Calculated properties

bare W(110), reaction SiMe2(NMe2)2 → SiMe2(NMe2)* + NMe2* (SiMe2(NMe2)2 = bis(dimethylamino)dimethylsilane), 1.13 nm² cell, gas at 10 Pa | transition-state theory on optB88-vdW//r²SCAN+rVV10 (remark: r2SCAN+rVV10 missed its lab check on sticking probabilities; crowded by its periodic images) | Arrhenius activation energy Ea with the adsorbed state as initial state, T = 250 °C 0.27 eV | log10 of the rate constant from the adsorbed state in s⁻¹ at 250 °C 9.6 | log kb (base 10, backward reaction, s⁻¹) at 250 °C -2.8 | base-10 logarithm of the reactive sticking coefficient, 250 °C 0.0
bare (111) face of copper, reaction HfCl4 → HfCl3* + Cl* at a full inhibitor layer of trichloro(propyl)silane (bound by Si(nPr)Cl3 → SiC3H7Cl2* + Cl*; 2.0 per nm²), less one molecule per cell,, 1.48 nm² surface unit cell, gas-phase pressure of 10 Pa | transition-state theory on optB88-vdW//r²SCAN+rVV10 (remark: not checked against measurements; with estimated vibrations) | Arrhenius activation energy Ea with the adsorbed state as initial state, T = 250 °C 0.49 eV | log10 of the rate constant from the adsorbed state in s⁻¹ at 250 °C 8.4 | log kb (base 10, backward reaction, s⁻¹) at 250 °C 10.4 | log10(forward TOF / s⁻¹) at 250 °C, without the back reaction 4.1
methylated amorphous SiO2 as a model for SiOCH, with 2.8 Si–CH3 nm⁻² and 1.4 OH nm⁻², reaction Ru(tmm)(CO)3 → Ru(tmm)(CO)2* + CO (Ru(tmm)(CO)3 = tricarbonyl(trimethylenemethane)ruthenium) at a full inhibitor layer of butanoic acid (bound by nPrCOOH + OH* → C4H7O2* + H2O; 0.7 per nm²), 1.45 nm² surface unit cell, gas-phase pressure of 10 Pa | transition-state theory on optB88-vdW//r²SCAN+rVV10 (remark: not checked against measurements; an unconfirmed saddle; one patch of a glass that a learned potential made; the slab may have a lower form; with estimated vibrations) | Arrhenius activation energy Ea with the adsorbed state as initial state, T = 250 °C 1.64 eV | log10 of the rate constant from the adsorbed state in s⁻¹ at 250 °C -2.8 | log kb (base 10, backward reaction, s⁻¹) at 250 °C 9.4 | base-10 logarithm of the reactive sticking coefficient, 250 °C -14.4
amorphous Al2O3 with 7.2 OH per nm², reaction O-H* + AlMe2(OiPr) → O-AlMe(OiPr)* + CH4 (AlMe2(OiPr) = isopropoxodimethylaluminium) at a full inhibitor layer of acetylacetone (enol) (bound by Hacac + OH* → C5H7O2* + H2O; 3.6 per nm²), 1.11 nm² cell, gas at 10 Pa | transition-state theory on optB88-vdW//r²SCAN+rVV10 (remark: not checked against measurements; one patch of a glass that a learned potential made; the slab has a lower form; with estimated vibrations) | Arrhenius activation energy Ea with the adsorbed state as initial state, T = 250 °C 1.60 eV | log10 of the rate constant from the adsorbed state in s⁻¹ at 250 °C -2.4 | log kb (base 10, backward reaction, s⁻¹) at 250 °C -5.3 | base-10 logarithm of the reactive sticking coefficient, 250 °C -7.5
amorphous Si3N4, surface groups: 4.3 NH2/nm² + 4.3 NH/nm², reaction [C5H7O2]* + Ru(tmm)(CO)3 → [C5H7O2]Ru(tmm)(CO)2* + CO (Ru(tmm)(CO)3 = tricarbonyl(trimethylenemethane)ruthenium) at a full inhibitor layer of acetylacetone (enol) (bound by Hacac + NH2* → C5H7O2* + NH3; 3.4 per nm²), 1.16 nm² surface unit cell, gas-phase pressure of 10 Pa | transition-state theory on HSE06-D3(BJ)//r²SCAN+rVV10 (remark: not checked against measurements; from a constrained structure, not a true saddle; its edge-sharing tetrahedra may be unusually reactive; one patch of a glass that a learned potential made; the slab has a lower form; with estimated vibrations) | Arrhenius activation energy Ea with the adsorbed state as initial state, T = 250 °C 1.95 eV | log10 of the rate constant from the adsorbed state in s⁻¹ at 250 °C -5.4 | log kb (base 10, backward reaction, s⁻¹) at 250 °C 4.5 | base-10 logarithm of the reactive sticking coefficient, 250 °C -19.2
bare (0001) face of ruthenium, reaction HfCp(NMe2)3 → C11H22HfN3* + H* (by C-H scission; HfCp(NMe2)3 = (cyclopentadienyl)tris(dimethylamido)hafnium) at a full inhibitor layer of aniline (bound by aniline → C6H6N* + ½ H2; 1.9 per nm²), less one molecule per cell,, 1.57 nm² surface unit cell, gas-phase pressure of 10 Pa | transition-state theory on rev-vdW-DF2//r²SCAN+rVV10 (remark: not checked against measurements; with estimated vibrations) | Arrhenius activation energy Ea with the adsorbed state as initial state, T = 250 °C 0.45 eV | log10 of the rate constant from the adsorbed state in s⁻¹ at 250 °C 8.8 | log kb (base 10, backward reaction, s⁻¹) at 250 °C 3.1 | base-10 logarithm of the reactive sticking coefficient, 250 °C 0.0
bare WC(0001), ending in W, reaction MoCl5 → MoCl4* + Cl* at a full inhibitor layer of aniline (bound by aniline → C6H6N* + ½ H2; 3.4 per nm²), 0.88 nm² surface unit cell, gas-phase pressure of 10 Pa | transition-state theory on r²SCAN+rVV10 (remark: not checked against measurements; each molecule is taken to wait as the bound ion; from a constrained structure, not a true saddle; the adsorbed precursor is ionized, so this holds only at about one per cell; the top may be a constrained point on the way into the layer; with estimated vibrations) | Arrhenius activation energy Ea with the adsorbed state as initial state, T = 400 °C 0.92 eV | log10(A / s⁻¹) for the reaction from the adsorbed state at 400 °C 11.0 | log10 of the rate constant from the adsorbed state in s⁻¹ at 400 °C 4.1
a-HfO2 slab with 6.7 surface OH per nm², reaction O-H* + Ru(tmm)(CO)3 → O-Ru(CO)3(tmm·H)* (Ru(tmm)(CO)3 = tricarbonyl(trimethylenemethane)ruthenium) at a full inhibitor layer of trimethoxy(propyl)silane (bound by Si(nPr)(OMe)3 + H* → SiC5H13O2* + CH4O; 2.5 per nm²), less one molecule per cell,, 1.19 nm² surface unit cell, gas-phase pressure of 10 Pa | transition-state theory on rev-vdW-DF2//r²SCAN+rVV10 (remark: not checked against measurements; one patch of a glass that a learned potential made; with estimated vibrations) | Arrhenius activation energy Ea with the adsorbed state as initial state, T = 250 °C 1.41 eV | log10 of the rate constant from the adsorbed state in s⁻¹ at 250 °C -1.7 | base-10 logarithm of the reactive sticking coefficient, 250 °C -14.5
m-ZrO2(-111) hydroxylated with 4.5 bridging OH nm⁻², reaction O-H* + HfCp2Cl2 → O-Hf(C5H5)Cl2* + CpH (HfCp2Cl2 = dichlorobis(cyclopentadienyl)hafnium), 1.33 nm² surface unit cell, gas-phase pressure of 10 Pa | transition-state theory on optB88-vdW//r²SCAN+rVV10 (remark: r2SCAN+rVV10 missed its lab check on sticking probabilities; a higher saddle may lie on the way; a lower path may exist; includes a rearrangement of the surface; other bonds change too; with estimated vibrations) | Arrhenius activation energy Ea with the adsorbed state as initial state, T = 250 °C 1.10 eV | log10 of the rate constant from the adsorbed state in s⁻¹ at 250 °C 1.7
TiN (100), bare, reaction MoCl5 → MoCl4* + Cl* at a full inhibitor layer of butyltrihydroxysilane (bound by Si(nBu)(OH)3 → SiC4H11O3* + ½ H2; 5.6 per nm²), less one molecule per cell,, 1.78 nm² surface unit cell, gas-phase pressure of 10 Pa | transition-state theory on rev-vdW-DF2//r²SCAN+rVV10 (remark: not checked against measurements; an unconfirmed saddle; the adsorbed precursor is ionized, so this holds only at about one per cell; with estimated vibrations) | Arrhenius activation energy Ea with the adsorbed state as initial state, T = 400 °C 0.63 eV | log10 of the rate constant from the adsorbed state in s⁻¹ at 400 °C 6.0 | log10(forward TOF / s⁻¹) at 400 °C, without the back reaction 1.2
bare Mo(110), reaction MoCl5 → MoCl4* + Cl* at a full inhibitor layer of CF3COOH (bound by CF3COOH → C2OF3* + O* + ½ H2; 3.9 per nm²), less one molecule per cell,, 1.54 nm² cell, gas at 10 Pa | transition-state theory on r²SCAN+rVV10 (remark: not checked against measurements; from a constrained structure, not a true saddle; the inhibitors move aside, over an unknown barrier; with estimated vibrations) | Arrhenius activation energy Ea with the adsorbed state as initial state, T = 400 °C 0.44 eV | log10(A / s⁻¹) for the reaction from the adsorbed state at 400 °C 13.2 | log10 of the rate constant from the adsorbed state in s⁻¹ at 400 °C 9.9 | log kb (base 10, backward reaction, s⁻¹) at 400 °C 11.7 | log10(forward TOF / s⁻¹) at 400 °C, without the back reaction 4.1
bare C54-TiSi2(001), reaction HfCl4 → HfCl3* + Cl*, 1.57 nm² cell, gas at 10 Pa | transition-state theory on r²SCAN+rVV10 (remark: this method missed its lab check on sticking probabilities; an unconfirmed saddle; other bonds change too; the saddle may be that of another motion; the slab has a lower form; with estimated vibrations) | Arrhenius activation energy Ea with the adsorbed state as initial state, T = 250 °C 0.16 eV | log10(A / s⁻¹) for the reaction from the adsorbed state at 250 °C 13.5 | log10 of the rate constant from the adsorbed state in s⁻¹ at 250 °C 11.9 | log10(forward TOF / s⁻¹) at 250 °C, without the back reaction 4.1